Simulation summary

compound, symmetry, functional, mixing enthalpy with respect to Cm SnPI and Cm SnPBr [meV atom⁻¹]
Sn4P4IBr3, P1, DFT-PBEsol, 2.294